{"formula": "TlTe2", "sg": "C2/m", "xc": "WC", "volume [Å³ per atom]": 33.1}